Calculated properties

With PBEsol on HSE06 geometries, we obtain for the point defect Ir_Si in β-Si₃N₄ (spin-1/2 center with charge -2 and roughly C1 symmetry) (remark: the ground state is unsure) a combined contribution of all iridium atoms to the net spin magnetisation of 0.56 electrons, a combined contribution of all nitrogen atoms to the net spin magnetisation of 0.33 electrons and a combined contribution of all silicon atoms to the net spin magnetisation of 0.10 electrons.